Simulation summary

PBEsol run on SnGe2 (space group C2/m), (001) slab, 16.2 Å film, hydrogen-capped finished: electron affinity (EA) = 4.25 eV
PBEsol run on In2GaAl3N6 (space group P31m) finished: calculated band gap = 1.40 eV
PET-OMAD-S (machine-learned potential) run on TiTaSi4 (space group F222) finished: mean atomic volume = 14.1 A^3/atom
PET-OMat-S (machine-learned potential) run on L10 CoPt (space group P4/mmm), (110) slab, 7.6 Å film finished: γ_surf = 2.18 J/m2